{"compound": "Sn2MgO5", "space_group": "P-1, No. 2", "method": "DFT-HSE06", "E_f [eV atom⁻¹]": -1.94}
{"compound": "Cs2GeO3", "space_group": "Cmcm, No. 63", "method": "r²SCAN0", "E_f [eV atom⁻¹]": -1.85}
{"compound": "Cs2PaUO6", "space_group": "Fm-3m", "method": "DFT-r2SCAN", "E_f [eV atom⁻¹]": -3.20}
{"compound": "Sn2HgMgP4", "space_group": "I-4, No. 82", "method": "r²SCAN+rVV10", "E_f [eV atom⁻¹]": -0.20}
{"compound": "SnTiHfO6", "space_group": "P21/c, No. 14", "method": "DFT-r2SCAN", "E_f [eV atom⁻¹]": -2.96}
{"compound": "Mn4RbO8", "space_group": "Cm, No. 8", "method": "r²SCANh", "E_f [eV atom⁻¹]": -2.01}
{"compound": "Er4BaLi2Te6", "space_group": "R3m, No. 160", "method": "DFT-r2SCAN", "E_f [eV atom⁻¹]": -1.46}
{"compound": "Ag2MgAl2Se5", "space_group": "P21", "method": "r²SCAN+rVV10", "E_f [eV atom⁻¹]": -0.84}